Formula	Symmetry	System	Theory	Theoretical widest DOS gap near the Fermi level E_F [eV]	Theoretical E_gap (HOMO-LUMO) [eV]
CaPdBN	P4/nmm	-	HSE	0.306	0.306
Mg2HgZnTe4	P-4m2	Cd substituting for Zn, 1 in 4	MS-PBEl	1.224	1.224